compound; space group; system; functional; remark; result
beta-Si3N4; -; Fe_i, neutral, 2 unpaired electrons, 1e20 defects/cm³; r2SCAN + T-matrix and Boltzmann transport; "this method missed its lab check; leaves out scattering by the defect's spin or reorientation; this method makes the pure crystal's conductivity far too high; rough, as an atom is too loosely held to be harmonic"; "mean phonon-defect scattering rate (2 THz) 180 ns⁻¹; mean phonon-defect scattering rate (3 THz) 2.8 ns⁻¹; mean phonon-defect scattering rate (4 THz) 4.2 ns⁻¹; mean phonon-defect scattering rate (6 THz) 18 ns⁻¹; mean phonon-defect scattering rate (8 THz) 110 ns⁻¹; mean phonon-defect scattering rate (12 THz) 100 ns⁻¹"
wurtzite ZnO; P63mc; Sb on Zn's site, charge +2, 1 unpaired electron, no free-carrier scattering, 1e20 defects/cm³; HSE06 (partly with r2SCAN force constants) + T-matrix and Boltzmann transport; "the same calculation in r2SCAN missed its lab check on dopants that give free carriers; the defect's scattering is probably a little low; leaves out scattering by the defect's spin or reorientation; the longest shear waves are probably too slow"; "mean phonon-defect scattering rate (0.5 THz) 2.3 ns⁻¹; mean phonon-defect scattering rate (1 THz) 71 ns⁻¹"
argutite (GeO2); -; H_i, charge +1, no free-carrier scattering, 1e20 defects/cm³; PBEsol (partly with r2SCAN force constants) + T-matrix and Boltzmann transport; "the same calculation in r2SCAN missed its lab check on dopants that give free carriers; the defect's scattering is probably a little low"; "mean phonon-defect scattering rate (1.5 THz) 0.17 ns⁻¹; mean phonon-defect scattering rate (2 THz) 0.47 ns⁻¹; mean phonon-defect scattering rate (3 THz) 2.4 ns⁻¹; mean phonon-defect scattering rate (4 THz) 11 ns⁻¹; mean phonon-defect scattering rate (6 THz) 32 ns⁻¹; mean phonon-defect scattering rate (8 THz) 30 ns⁻¹"
ZnInGaO4; R3m; vanadium substituting for zinc, ordered model, charge +3, no free-carrier scattering, 1e20 defects/cm³; PBEsol (partly with r2SCAN force constants) + T-matrix and Boltzmann transport; "the same calculation in r2SCAN missed its lab check on dopants that give free carriers; the defect's scattering is probably a little low; the real, disordered material conducts heat much less well"; "mean phonon-defect scattering rate (0.5 THz) 0.059 ns⁻¹; mean phonon-defect scattering rate (1 THz) 1.4 ns⁻¹"